First-principles data

HISS predicts that trigonal WVS3Se (P3m1, No. 156) (at a pressure of 2 GPa) has a calculated VBM–CBM gap of 0.00 eV.
hybrid DFT (HSE06) gives Mg2RhAl3 (R-3m) (at 10 GPa) an atomic volume of 15.3 Å3/atom.
DFT (r2SCAN) gives CoNiSi4 (Pmmn) (-1.5% biaxial strain in the (100) plane) a longest center-to-vertex distance in the Co coordination polyhedron of 2.302 Å and a strain along the (100) plane normal of 1.181 %.
SevenNet-0 (machine-learned potential) predicts that tetragonal ordered Hf0.2Ti0.8W (P4/mmm, No. 123) has an atomic volume of 16.4 Å3/atom.
r²SCAN+rVV10 predicts that orthorhombic GaCoAu4 (Cmmm, No. 65) has an atomic volume of 15.9 Å3/atom.
EAM (force field) gives tetragonal Pd4Pt4Fe (I4/mmm, No. 139) an incompressibility of 256 GPa.
hybrid DFT (HSE06) gives cubic BiRhSe (P213, No. 198) (at a pressure of 3 GPa) a calculated VBM–CBM gap of 0.73 eV.
DFT-LDA predicts that tetragonal CsHBr2 (I4/mcm, No. 140) (with the lattice vectors of TlHBr2) has a calculated Eg^dir of 4.758 eV.
BEEF-vdW predicts that Ta5CuAl4 (P4/mmm) has a DOS near EF (about ±0.2 eV) of 0.525 states/eV per atom.
rVV10 predicts that hexagonal Ni6UGe6 (P6/mmm, No. 191) has a magnetic moment per atom of 0.19 μ_B/atom.
DFT (r2SCAN) predicts that cubic Cu3SrGe4O12 (Im-3, No. 204) has a magnetic moment per atom of 0.15 μ_B/atom.
hybrid DFT (HSE06) gives tetragonal PdPtCo2 (P4/nmm, No. 129) a DOS near EF (about ±0.2 eV) of 0.316 states/eV per atom, an electron spin polarization in an energy window around EF of -26.46 % and a maximum local spin moment of 2.352 μ_B.
HSE12s predicts that trigonal Mo5WN3 (P3m1, No. 156) has a DOS near EF (about ±0.2 eV) of 0.418 states/eV per atom.
hybrid DFT (HSE06) predicts that trigonal Ga6P2AsSb3 (P3m1, No. 156) ((0001) biaxial strain, ε = +1%) has a calculated VBM–CBM gap of 0.26 eV.
PET-OMat-S (machine-learned potential) gives In3Au2Co2Sb3 (P3m1) a modulus of rigidity (Hill average) of 24.06 GPa, an aggregate Young's modulus Y (VRH) of 65.11 GPa, an elastic stiffness coefficient c11 of 104.4 GPa, an elastic stiffness coefficient c12 of 59.49 GPa, an elastic stiffness coefficient c13 of 58.78 GPa and an elastic stiffness coefficient c33 of 101.1 GPa.
DFT-LDA predicts that triclinic Ba2OHI (P-1, No. 2) (P-1-type order, 57% pairs of dissimilar atoms) (remark: doubtful: it includes the strain energy of another functional's geometry) has a relative energy vs. C2/m ordering of 4.734 meV per atom.
ωB97X gives ZrS2I2 (P-1) (+0.5% biaxial strain in the (001) plane) a calculated Eg^dir of 6.837 eV.
DFT (PBEsol) predicts that trigonal Gd2CN2O2 (P-3m1, No. 164) has an atomic volume of 14.2 Å3/atom.
HSE06+D3(BJ) gives rhombohedral AuLaSTe (R-3m, No. 166) (remark: doubtful: it includes the strain energy of another functional's geometry) an E_f of -1.41 eV per atom.
DFT (PBEsol) predicts that KGeP (R3m) has an E_f of -0.31 eV per atom.
HISS predicts that Ba5Mg (P4/mmm) has an incompressibility of 10 GPa.
evGW@r²SCAN predicts that ilmenite SnCdO3 (under uniaxial strain of +2.4% in the [1-100] direction) has a calculated Eg^dir of 2.999 eV. Experiment gives unstrained SnCdO3 (ilmenite, R-3) a band gap of 3.07 eV.
DFT (r2SCAN) predicts that weberite-type CrNiNa2F7 ((001) biaxial strain, ε∥ = -1.5%, ε⊥ = 0) has a mean distance to the closest neighbouring atom of 1.981 Å, a smallest first-neighbour distance of chromium of 1.898 Å and a longest center-to-vertex distance in the Cr coordination polyhedron of 1.928 Å.
MACE-MPA-0 (machine-learned potential) gives Ag2InGaO4 (P312) a modulus of rigidity (Hill average) of 40.81 GPa, an aggregate Young's modulus Y (VRH) of 109.4 GPa, a maximum phonon frequency at Γ (simulation cell) of 598.0 cm-1, a relative energy vs. P-3m1 ordering of -23.42 meV per atom, a Poisson's ratio (Voigt–Reuss–Hill average) of 0.340 and a longitudinal wave speed cL in a polycrystal of 4.933 km/s.